First-principles data

compound	symmetry	system	theory	remark	result
delafossite silver aluminum oxide	R-3m	nickel atom occupying an aluminum lattice site (NiAl), 14.3% Ni	LDA+U	-	net magnetic moment of the simulation cell (spin only) 1 μ_B; maximum spin magnetic moment on a single atom 1.191 μ_B
CsLiMnTe2	I-4m2	-	PBEsol+DMFT	not the ground state	largest screened d-shell local moment in the paramagnetic phase 4.808 μ_B; largest instantaneous d-shell magnetic moment 4.829 μ_B
MgZn5O6	P-4m2	neutral magnesium vacancy defect (VMg), 48-atom cell	r²SCAN	-	mean outward displacement of first-shell atoms from the defect site 0.304 angstrom; greatest distance moved by any host atom 0.305 angstrom
GaSn15Si12Ge20	P1	-	DFT-LDA	-	density of states within about 0.4 eV of the Fermi energy 0.110 states/eV per atom
Ti3AlC	Pm-3m	scandium atom occupying a titanium lattice site (ScTi), 1 in 24	r²SCAN	-	energy of substitution 0.22 eV
(010)-oriented MgMnBi2S4Cl2 surface	C2/m	3.8 Å film	r²SCAN	not the ground state	valence band maximum below the vacuum level 5.83 eV
LaRhAl5	P4/mmm	mercury atom occupying an aluminum lattice site (HgAl) (3-fold site), 1 in 20	HSE	doubtful	energy of substitution 0.82 eV
SrZnSb2	P4/nmm	neutral antimony vacancy defect (VSb) (8-fold site), 32-atom cell	r²SCAN	-	mean outward displacement of first-shell atoms from the defect site -0.036 angstrom; greatest distance moved by any host atom 0.062 angstrom
TaS2 (tantalum(IV) sulfide)	R-3m	scandium atom occupying a tantalum lattice site (ScTa), 1 in 8	rVV10	-	density of states within about 0.4 eV of the Fermi energy 0.420 states/eV per atom
Sc4Au3Sn	R-3m	-	HSE	-	density of states within about 0.4 eV of the Fermi energy 0.447 states/eV per atom
NaH4O2I	P-1	chlorine atom occupying an iodine lattice site (ClI), 1 in 6	r2SCAN+D3(BJ)-ATM	-	energy of substitution -0.65 eV
Ca2MnO4 (dicalcium manganate)	Cmce	neutral manganese vacancy defect (VMn), 28-atom cell, from the pure elements	r²SCAN	not the ground state; doubtful: two programs disagree under PBEsol	formation energy E_f 10.80 eV